{"compound": "pristine Mo(110)", "system": "reaction Mo(CO)6 → Mo(CO)5* + CO* at a full inhibitor layer of butanethiol (bound by BuSH → C4H9S* + ½ H2; 5.9 per nm²), 1.54 nm² cell, gas at 10 Pa", "method": "transition-state theory on optB88-vdW//r2SCAN+rVV10", "remark": "not checked against measurements; a higher saddle may lie on the way; from a constrained structure, not a true saddle; the inhibitors move aside, over an unknown barrier; the top may be a constrained point on the way into the layer; with estimated vibrations", "Arrhenius activation energy of the reaction from the adsorbed state (250 °C) [eV]": 2.36, "log10 of the rate constant of the reaction from the adsorbed state in s⁻¹ (250 °C)": -12.4, "log10 of the reaction probability per collision (250 °C)": -25.1}
{"compound": "non-crystalline InGaZnO4 formed by cooling at 3 kelvin per picosecond", "system": "O atom (bonded to 2 In, 1 Ga and 1 Zn; 2.53 Å from the defect) at an O vacancy holding one H (charge -1; as H on metal; the missing O was bonded to 1 In and 2 Ga; nearest metals Ga at 1.6 Å, In at 1.6 Å, Ga at 2.2 Å, In at 3.1 Å and Ga at 3.6 Å)", "method": "r2SCAN", "remark": "such values missed their lab check; a learned potential made the glass; metals trap two of the electrons, and in HSE06 such forms are almost never as stable as charge +1", "quadrupole coupling C_Q of ¹⁷O [MHz]": 2.84, "field-gradient asymmetry η": 0.47}
{"compound": "α-cristobalite SiO2(101) with 4.9 single silanols per nm²", "system": "O atom (in C4H12NO3Si; bonded to C and O) of the adsorbed product of the step O-SiMe2(NMe2)* + O3 → O-SiMe2(NMeCH2-OOOH)* (earlier: SiMe2(NMe2)2 binds at O-H and loses NMe2 as HNMe2), coverage 0.61 per nm²", "method": "r2SCAN ΔSCF on r2SCAN+rVV10 geometries", "remark": "its lab check passed, but had no case like this; the product may have lower forms", "initial-state part of the O 1s shift (relative to the substrate's own line) [eV]": 1.99}
{"compound": "a-Si3N4 with 4.3 NH2/nm² and 4.3 NH/nm²", "system": "reaction N-H* + Ru(tmm)(CO)3 → N-Ru(CO)3(tmm·H)* (Ru(tmm)(CO)3 = tricarbonyl(trimethylenemethane)ruthenium) at a full inhibitor layer of methanesulfonic acid (bound by MeSO3H + NH2* → CH3SO3* + NH3; 3.4 per nm²), 1.16 nm² cell, gas at 10 Pa", "method": "transition-state theory on rev-vdW-DF2//r2SCAN+rVV10", "remark": "not checked against measurements; a higher saddle may lie on the way; from a constrained structure, not a true saddle; its edge-sharing tetrahedra may be unusually reactive; one patch of a glass that a learned potential made; the product can fall back, so it assumes a further step that takes 1 s; the slab has a lower form; the true top may be higher; with estimated vibrations", "log10 of the net rate per site in s⁻¹, ignoring competing reactions (150 °C)": -30.8, "log10 of the net rate per site in s⁻¹, ignoring competing reactions (250 °C)": -25.1, "log10 of the net rate per site in s⁻¹, ignoring competing reactions (350 °C)": -22.6}
{"compound": "Ru(0001), with a quarter layer of O in hcp hollows (2×2)", "system": "surface Ru atom (bonded to O and 9 Ru, and to Cl of the adsorbate; 1.1 Å below the adsorbate-free surface's top heavy atom; one of 4 alike) beside reacted Si2Cl6 (split into Cl4Si2 (on O and Ru) and 2 × Cl (on Ru)), coverage 0.99 per nm²", "method": "r2SCAN on r2SCAN+rVV10 geometries", "remark": "other products may be lower", "Bader charge of Ru (ground state) [e]": 0.36, "Bader charge of Ru (with the core hole, counting its charge) [e]": 0.04}
{"compound": "antipolar orthorhombic (Pbca) ZrO2 with Ti on 9.38% of the cation sites", "system": "stress-free, one quasi-random Zr29Ti3O64 cell", "method": "r2SCAN+rVV10", "effective coordination number of Ti": 6.4, "mean bond length of Ti [Å]": 2.043, "effective coordination number of Zr": 6.8, "mean bond length of Zr [Å]": 2.146, "effective coordination number of O": 3.4, "mean bond length of O [Å]": 2.131}
{"compound": "the reaction Ta(CH3)4Cl* + H* → Ta(CH3)3Cl* + CH4* on Al-terminated Al3Ta(110)", "method": "harmonic transition-state theory on rev-vdW-DF2", "remark": "this method missed its lab check on barriers; a lower path, on which other bonds change too, may exist; a lower minimum lies just before the saddle", "log10 of the forward rate constant in s⁻¹ (200 °C, per site at unit coverages)": 7.0, "log10 of the forward rate constant in s⁻¹ (300 °C, per site at unit coverages)": 8.2, "log10 of the forward rate constant in s⁻¹ (400 °C, per site at unit coverages)": 9.0}
{"compound": "amorphous In-Ga-Zn-O (In:Ga:Zn = 1:2:1)", "system": "O atom (of those within 4 Å) whose 1s level changes most at an O vacancy (charge +2)", "method": "r2SCAN ΔSCF", "remark": "not checked against measurements; a learned potential made the glass; without the cell's charged background, about 0.2 eV higher per unit of positive charge; some sites include a lasting rearrangement of the glass", "core-level O 1s binding-energy shift (relative to its element's mean in the defect-free film, mean over 16 sites) [eV]": 0.35, "core-level O 1s binding-energy shift (relative to its element's mean in the defect-free film, lowest of 16 sites) [eV]": -0.48, "core-level O 1s binding-energy shift (relative to its element's mean in the defect-free film, highest of 16 sites) [eV]": 0.95}
{"compound": "T-phase (P42/nmc) HfO2 (101) film with 8 layers of metal ions and vacuum on both sides", "system": "indexed on a 3.6 × 3.6 × 5.2 Å cell, in-plane lattice relaxed, with areas as cut, bare", "method": "r2SCAN+rVV10", "remark": "not checked against measurements", "energy of the crystal that it was cut from relative to the bulk monoclinic (P21/c) phase [meV per cation]": 127.8}
{"compound": "amorphous In-Ga-Zn-O (In:Ga:Zn = 2:1:2)", "system": "O atom (of those within 4 Å) whose 1s level changes most at an O vacancy holding one H (charge -1; with two electrons trapped on metals)", "method": "r2SCAN", "remark": "such values missed their lab check; a learned potential made the glass; most sites may ionize in a larger cell; some sites aren't minima in HSE06; some sites include a lasting rearrangement of the glass; most sites are probably less stable than at charge +1", "size of the quadrupole coupling C_Q of ¹⁷O (mean over 10 sites) [MHz]": 3.94, "size of the quadrupole coupling C_Q of ¹⁷O (lowest of 10 sites) [MHz]": 1.84, "size of the quadrupole coupling C_Q of ¹⁷O (highest of 10 sites) [MHz]": 6.30, "scatter (1σ) of the size of the quadrupole coupling C_Q of ¹⁷O (over 10 sites) [MHz]": 1.28}
{"compound": "iridium (Ir)", "space_group": "No. 225", "system": "iridium vacancy migration, self-diffusion", "method": "PBEsol on r2SCAN geometries", "activation energy of diffusion with equilibrium vacancies [eV]": 4.61}
{"compound": "aluminum-doped Hf0.5Zr0.5O2 in the polar Pca2_1 phase, Al on 6.25% of cation sites with compensating V_O on 1.56% of O sites", "system": "(001) film at +1% biaxial strain, one quasi-random Hf15Zr15Al2O63 cell, single domain, axis 1 the long one and 3 along the polarization as counted from fluorite", "method": "r2SCAN+rVV10", "remark": "not checked against measurements", "elastic constant C44 [GPa]": 73, "elastic constant C55 [GPa]": 54, "elastic constant C66 [GPa]": 91}
{"compound": "amorphous In-Ga-Zn-O (In:Ga:Zn = 4:2:3)", "system": "O atom (bonded to 1 In and 2 Ga; 3.26 Å from the defect) at an O vacancy (charge +2; the missing O was bonded to 1 Ga and 2 Zn; nearest metals Zn at 2.0 Å, Ga at 2.1 Å, Zn at 2.3 Å, In at 3.5 Å and Ga at 3.6 Å)", "method": "r2SCAN", "remark": "not checked against measurements; a learned potential made the glass; without the cell's charged background, about 0.2 eV higher per unit of positive charge; with the core hole its sign may differ", "initial-state O 1s binding-energy shift (relative to its element's mean in the defect-free film) [eV]": 0.69, "initial-state O 1s binding-energy shift (relative to the same atom without the defect) [eV]": 0.00}
{"compound": "amorphous In-Ga-Zn-O (In:Ga:Zn = 5:1:3)", "system": "O atom (bonded to 4 In; 3.02 Å from the defect) at interstitial H (charge +1; as a hydroxyl; nearest metals Zn at 2.3 Å, In at 2.6 Å, In at 2.7 Å, In at 2.7 Å and Zn at 3.0 Å)", "method": "LAK on r2SCAN geometries", "remark": "such values missed their lab check; a learned potential made the glass", "quadrupole coupling C_Q of ¹⁷O [MHz]": 1.92}
{"compound": "silicon (100) surface, 2×1 dimer reconstruction, with one hydrogen atom on each dimer atom", "system": "reaction Mo(cht)(CO)3 → Mo(cht)(CO)2* + CO (Mo(cht)(CO)3 = tricarbonyl(cycloheptatriene)molybdenum), 1.18 nm² cell, gas at 10 Pa", "method": "transition-state theory on ωB97M-V//r2SCAN+rVV10", "remark": "r2SCAN+rVV10 missed its lab check on sticking probabilities; with estimated vibrations", "log10 of the net rate per site in s⁻¹, ignoring competing reactions (150 °C)": -13.1, "log10 of the net rate per site in s⁻¹, ignoring competing reactions (250 °C)": -10.8, "log10 of the net rate per site in s⁻¹, ignoring competing reactions (350 °C)": -9.1, "log10 of the net rate per site in s⁻¹, ignoring competing reactions (450 °C)": -8.0}
{"compound": "clean C54-TiSi2(001)", "system": "surface Ti atom (bonded to 8 Si, and to As of the adsorbate; level with the adsorbate-free surface's top heavy atom) beside intact adsorbed AsH3, coverage 0.64 per nm²", "method": "r2SCAN ΔSCF on r2SCAN+rVV10 geometries", "remark": "its lab check passed, but had no case like this; the thin slab distorts; the surface is metastable, as it has a lower form; its calibration, in a metal, may not carry over; at best metastable, as a reacted form is lower", "core-level Ti 2p3/2 binding energy (from the Fermi level, calibrated to one measured line) [eV]": 453.73}
{"compound": "Au_3 cluster adsorbed on W(110)", "system": "unreacted with the surface", "method": "RPBE", "remark": "the same calculation in r2SCAN+rVV10 missed its lab check", "energy of the heaped or upright form less the flat-lying form [eV]": 0.81}
{"compound": "amorphous In-Zn-O with In:Zn = 1:1", "system": "random O atom, defect-free", "method": "LAK with a full core hole on r2SCAN geometries", "remark": "such values missed their lab check; a learned potential made the glass", "onset of the O K-edge absorption (where the cross-section reaches 0.25 Mb, with 1 eV broadening, calibrated to ZnO's measured peak, mean over the 4 sites where it's bonded to 4 In) [eV]": 531.32, "onset of the O K-edge absorption (where the cross-section reaches 0.25 Mb, with 1 eV broadening, calibrated to ZnO's measured peak, mean over the 4 sites where it's bonded to 1 In and 3 Zn) [eV]": 531.96, "centroid of the O K-edge absorption (over 528 to 548 eV, with 1 eV broadening, calibrated to ZnO's measured peak, mean over 32 sites) [eV]": 538.26, "centroid of the O K-edge absorption (over 528 to 548 eV, with 1 eV broadening, calibrated to ZnO's measured peak, lowest of 32 sites) [eV]": 537.48, "centroid of the O K-edge absorption (over 528 to 548 eV, with 1 eV broadening, calibrated to ZnO's measured peak, highest of 32 sites) [eV]": 538.65, "scatter (1σ) of the centroid of the O K-edge absorption (over 32 sites) [eV]": 0.27}
{"compound": "pristine Cu(111)", "system": "reaction Hf(NEtMe)4 → C12H31HfN4* + H* (by C-H scission; Hf(NEtMe)4 = tetrakis(ethylmethylamido)hafnium) at a full inhibitor layer of butanethiol (bound by BuSH → C4H9S* + ½ H2; 6.1 per nm²), less one molecule per cell,, 1.48 nm² cell", "method": "optB88-vdW//r2SCAN+rVV10", "remark": "not checked against measurements; a surface atom is drawn up, over an unknown barrier", "reaction energy (from the separated reactants to the adsorbed products) [eV]": 0.98}
{"compound": "t-HfO2:Tb (P42/nmc) with 12.5% Tb on the cation sublattice and 3.12% charge-compensating V_O on the O sublattice", "system": "stress-free, one quasi-random Hf28Tb4O62 cell", "method": "LDA", "remark": "not checked against measurements; the tetragonal cell is distorted, and is tetragonal only on average", "shortest edge of the pseudocubic cell [Å]": 5.060, "middle edge of the pseudocubic cell [Å]": 5.061, "longest edge of the pseudocubic cell [Å]": 5.078}
{"compound": "wurtzite GaN with Lu on 8.33% of the cation sites", "system": "(0001) film at -3% biaxial strain, one quasi-random Ga44Lu4N48 cell, lowest unconstrained path found for polarization reversal in 48 formula units", "method": "LDA", "remark": "not checked against measurements", "switching barrier [meV per formula unit]": 119.2}
{"compound": "titanium diboride (TiB2)", "space_group": "No. 191", "system": "H_{i} migration, no tunneling, in the fastest direction, within the (001) plane, under 1 bar of H2, as if the solution stayed dilute and no compound formed", "method": "RPBE + harmonic transition-state theory on rescaled r2SCAN geometries and vibrations", "remark": "not checked against measurements", "log10 of the permeability in atoms/(m s) (100 °C)": -10.5, "log10 of the permeability in atoms/(m s) (400 °C)": 2.5, "log10 of the permeability in atoms/(m s) (800 °C)": 8.5}
{"compound": "gas-phase EI fragmentation pathway H2CS + e⁻ → HCS + H⁺ + 2e⁻", "method": "r2SCAN-D4//ωB97X-D3(BJ)", "remark": "not checked against measurements", "thermochemical threshold energy at 0 K [eV]": 17.33}
{"compound": "solid-state La(C5H5)3", "system": "molecules joined by long bonds, space group P21/c, 8 formula units per primitive cell, hypothetical packing copied from the Ho analogue", "method": "PBE0-D4//rev-vdW-DF2", "remark": "the same calculation in rev-vdW-DF2 missed its lab check on differences between like compounds", "static sublimation energy (no vibrations) [kJ/mol]": 136.5, "sublimation enthalpy at 298 K (estimated as the static energy minus 2RT) [kJ/mol]": 131.5, "D4 dispersion part of the static sublimation energy [kJ/mol]": 114.9}
{"compound": "reaction AlH3(N(CH3)3)* → AlH2(N(CH3)3)* + H* on Al-terminated RuAl(100) precovered with 1.9 tmm per nm²", "system": "1.07 nm² cell, tmm: trimethylenemethane", "method": "rev-vdW-DF2", "remark": "this method missed its lab check on clean surfaces' barriers", "activation barrier from the adsorbed reactant [eV]": 0.96, "energy of the transition state relative to the gas-phase reactant [eV]": -1.18, "energy of the transition state less that on the clean surface, both relative to the gas [eV]": 0.04}
{"compound": "gaseous HfBr4", "system": "10 Pa in 100 Pa of N2", "method": "ωB97M-V//PBE0-D3(BJ)", "remark": "not checked against measurements", "log10 of the equilibrium fraction of formula units that are monomers (100 °C)": 0.0, "log10 of the equilibrium fraction of formula units that are monomers (200 °C)": 0.0, "log10 of the equilibrium fraction of formula units that are monomers (300 °C)": 0.0, "log10 of the equilibrium fraction of formula units that are monomers (400 °C)": 0.0}
{"compound": "amorphous In-Ga-O with In:Ga = 2:1", "system": "O atom (bonded to 2 In and 1 Ga at 1.81 to 2.18 Å), defect-free, quenched sample 1", "method": "r2SCAN", "remark": "such values missed their lab check; a learned potential made the glass", "quadrupole coupling C_Q of ¹⁷O [MHz]": 4.95, "field-gradient asymmetry η": 0.42}
{"compound": "wurtzite AlN with Zn on 8.33% of the cation sites and Hf on 8.33% of the cation sites", "system": "stress-free, one quasi-random Al40Zn4Hf4N48 cell", "method": "HSE06", "remark": "the same calculation in r2SCAN+rVV10 missed its lab check", "electromechanical coupling kt² [%]": 8.8}